- B2 cobalt monoaluminide (#221): r2SCAN+rVV10 volume per atom 11.2 Å³/atom
- TaN (P-62m), -1.6% biaxial strain in the (0001) plane: HSE06 DOS near E_F (about ±0.2 eV) 0.064 states/eV per atom, strain-induced change in total energy 13.76 meV per atom, avg. in-plane stress (+ = tension) -12.42 GPa
- Ba3S2Se (P-3m1): PET-MAD-S 1.6 (machine-learned potential) modulus of rigidity (Hill average) 26.46 GPa, VRH-averaged elastic modulus E 65.90 GPa, stiffness matrix element C11 76.73 GPa, stiffness matrix element C12 23.23 GPa, stiffness matrix element C13 29.55 GPa, stiffness matrix element C33 69.88 GPa
- cubic Au3Rh (#221): r²SCAN (remark: without LO-TO splitting) highest Γ-point phonon frequency 172 1/cm
- MgHg2S3 (Cc), +3.6% uniaxial strain along [010]: MACE-MPA-0 (machine-learned potential) volume per atom 26.0 Å³/atom
- orthorhombic NbVN2 (#25), 3 + 3 superlattice: PBEsol average distance between V and its 6 nearest neighbours 2.102 angstrom
- tetragonal Rb2NaAsBr2Cl4 (#139), on the lattice of Cs2NaAsBr2Cl4: HSE06 theoretical E_gap 3.62 eV
- orthorhombic ordered Si0.5Ge0.5 (#38): r²SCAN volume per atom 21.4 Å³/atom
- PbMgBiH (P4/nmm): WC DOS near E_F (about ±0.2 eV) 0.115 states/eV per atom
- NaCdSb (P63/mmc): r²SCAN direction-averaged hole mass m_h (harmonic mean) 0.094 mₑ
- orthorhombic Li3RhO4 (#65): r2SCAN+D3(BJ) volume per atom 8.6 Å³/atom
- trigonal BaTa2Se6 (#162): HSE06 crystallographic density D_x 5.927 g/cm3, average nearest-neighbor distance ⟨d_NN⟩ 2.649 angstrom, lattice parameter along the a axis 6.730 angstrom, unit-cell edge length c 6.949 angstrom, mean Se-site bond distance (CN = 2) 2.563 angstrom